r2SCAN gives an O atom (bonded to 3 In and 1 Zn; 3.51 Å from the defect) at an O vacancy (charge +2; the missing O was bonded to 2 Ga and 1 Zn; nearest metals Zn at 2.3 Å, Ga at 2.5 Å, Ga at 2.7 Å, In at 3.3 Å and Ga at 3.8 Å) in low-density amorphous InGaZnO4 (5.24 g/cm³) (remark: not checked against measurements; a learned potential made the glass; includes a lasting rearrangement of the glass; without the cell's charged background, about 0.2 eV higher per unit of positive charge; with the core hole its sign may differ) an O 1s binding energy shift in the initial-state approximation, relative to the O mean in the pristine film of -0.06 eV and a change in the atom's initial-state O 1s binding energy on introducing the defect of 0.07 eV.